First-principles data

Within PET-OMat-S (machine-learned potential), the (11-20) surface of HfTiSbP (P63mc) (5.6 Å film) is found to have a surface energy of 1.42 J/m^2.
Within PET-OMat-S (machine-learned potential), the (110) surface of rock-salt CsCl (Fm-3m) (4.9 Å film) is found to have a surface energy of 0.15 J/m^2.
A (11-20)-oriented surface of trigonal Ge3SSeTe (P3m1, trigonal) (7.9 Å slab) was studied in DFT-r2SCAN, where its surface energy equals 0.20 J/m^2.
A (100)-oriented surface of tetragonal hafnium oxide (9.0 Å slab) was studied in MACE-MPA-0 (machine-learned potential), where its surface energy equals 1.41 J/m^2.
Within DFT (LDA), a (110)-oriented surface of cubic RuGe (Pm-3m, cubic) (4.2 Å slab) is found to have a surface energy of 1.80 J/m^2.
Within DFT-PBEsol, a (110)-oriented surface of indium phosphide (10.4 Å slab) is found to have a surface energy of 0.71 J/m^2. Experiment gives the (110) surface of InP (F-43m) a surface energy of 0.86 J/m² (single crystal, (110) face, indentation bend fracture).
The (110) surface of cubic SrF2 (Fm-3m) (10.4 Å film) was studied in DFT-r2SCAN, where its surface energy equals 0.65 J/m^2. When SrF2 (fluorite, Fm-3m) is measured, the surface energy is 0.42 J/m² (controlled cleavage).
A (001)-oriented surface of tetragonal Au2Ti (I4/mmm, tetragonal) (8.5 Å slab) was studied in MACE-MPA-0 (machine-learned potential), where its surface energy equals 1.23 J/m^2.
Within DFT-PBE, a (111)-oriented surface of rhodium (6.6 Å slab) is found to have a surface energy of 2.01 J/m^2.
A (001)-oriented surface of rocksalt indium nitride (Fm-3m, cubic) (4.7 Å slab) was studied in MACE-MPA-0 (machine-learned potential), where its surface energy equals 0.70 J/m^2.
A (311)-oriented surface of molybdenum (5.7 Å slab) was studied in DFT-PBEsol, where its surface energy equals 3.45 J/m^2. In experiments on Mo (Im-3m), the mean surface energy is 1.96 J/m² (at melting point).
Within DFT-r2SCAN, a (110)-oriented surface of orthorhombic SiCO4 (C222_1, orthorhombic) (13.5 Å slab) (remark: doubtful: it includes the strain energy of another functional's geometry) is found to have a surface energy of 0.23 J/m^2.
Within DFT (LDA), a (110)-oriented surface of tetragonal silver gallium sulfide (10.0 Å slab) (remark: doubtful: it includes the strain energy of another functional's geometry) is found to have a surface energy of 0.55 J/m^2.
The (100) surface of CsCuCl2Br (Cmcm) (7.2 Å film) was studied in PET-OMat-S (machine-learned potential), where its surface energy equals 0.11 J/m^2.
Within DFT-PBEsol, a (001)-oriented surface of monoclinic Al2Ga2GeO8 (C2/m, monoclinic) (7.6 Å slab) is found to have a surface energy of 1.37 J/m^2.
Within DFT-PBE, a (100)-oriented surface of tetragonal ZnCd2S3 (I-4m2, tetragonal) (4.1 Å slab) is found to have a surface energy of 0.29 J/m^2.
Within SevenNet-0 (machine-learned potential), a (100)-oriented surface of stishovite (silica) (10.6 Å slab) is found to have a surface energy of 1.06 J/m^2. Experimentally, SiO2 (amorphous) has a mean surface energy of 0.27 J/m² (surface enthalpy).
Within PET-OMAD-S (machine-learned potential), a (110)-oriented surface of tetragonal Nb2CN (P4/mmm, tetragonal) (8.8 Å slab) is found to have a surface energy of 1.19 J/m^2.
Within DFT-PBE, a (010)-oriented surface of monoclinic PdPtSe4 (P2_1/c, monoclinic) (11.8 Å slab) (remark: doubtful: it includes the strain energy of another functional's geometry) is found to have a surface energy of 0.52 J/m^2.
The (11-20) surface of Mg3P2 (P-3m1) (8.3 Å film) was studied in PET-OMat-S (machine-learned potential), where its surface energy equals 0.81 J/m^2.
A (110)-oriented surface of sphalerite (zinc sulfide) (9.5 Å slab) was studied in MACE-MPA-0 (machine-learned potential), where its surface energy equals 0.45 J/m^2.
Within DFT-PBE, a (110)-oriented surface of zincblende cobalt mononitride (6.0 Å slab) is found to have a surface energy of 1.25 J/m^2.
Within PET-OMat-S (machine-learned potential), the (11-20) surface of InGa2AlSb4 (R3m) (8.8 Å film) is found to have a surface energy of 0.42 J/m^2.
Within DFT-PBE, the (001) surface of CoNiGeSi (P21) (13.8 Å film) is found to have a surface energy of 0.95 J/m^2.
A (100)-oriented surface of tetragonal NiCo2Si6 (I4/mmm, tetragonal) (5.6 Å slab) was studied in PET-OMAD-S (machine-learned potential), where its surface energy equals 1.87 J/m^2.
Within DFT-PBEsol, a (11-20)-oriented surface of rhombohedral Zn2Cd2MgTe5 (R3m, rhombohedral) (8.9 Å slab) is found to have a surface energy of 0.28 J/m^2.
A (11-20)-oriented surface of rhombohedral copper indium oxide (R3m, rhombohedral) (7.0 Å slab) was studied in DFT-PBE, where its surface energy equals 0.63 J/m^2.
A (110)-oriented surface of cubic RhMn (Pm-3m, cubic) (6.3 Å slab) was studied in DFT-PBEsol, where its surface energy equals 2.25 J/m^2.
Within DFT-PBE, a (11-20)-oriented surface of WC-type tungsten mononitride (7.1 Å slab) (remark: doubtful: it includes the strain energy of another functional's geometry) is found to have a surface energy of 1.72 J/m^2.
Within revPBE, a (001)-oriented surface of C49 titanium disilicide (3.5 Å slab) (remark: doubtful: it includes the strain energy of another functional's geometry) is found to have a surface energy of 1.64 J/m^2.
A (010)-oriented surface of monoclinic AlGa2As2Sb (Cm, monoclinic) (8.4 Å slab) was studied in DFT-r2SCAN (remark: doubtful: it includes the strain energy of another functional's geometry), where its surface energy equals 0.67 J/m^2.
A (11-20)-oriented surface of hexagonal lithium arsenide (P6/mmm, hexagonal) (6.8 Å slab) was studied in r²SCAN+D3(BJ) (remark: doubtful: it includes the strain energy of another functional's geometry), where its surface energy equals 0.69 J/m^2.